Computed values

zirconium tungsten nitride (ZrW5N6) (P-3m1) / PBEsol / theoretical band-gap energy 0.00 eV
tin lead oxide (SnPb5O8) (P-1) / HSE06 / theoretical band-gap energy 3.50 eV